| compound | space group | system | functional | DOS within ~0.2 eV of EF [states/eV per atom] | average Fermi velocity [10⁵ m/s] | strain energy per atom [meV/atom] | stress along the uniaxial loading direction (positive for tension) [GPa] |
|---|---|---|---|---|---|---|---|
| ZrVC2 | R-3m | -2.4% [11-20] uniaxial strain | LDA | 0.413 | 4.220 | 8.845 | -11.40 |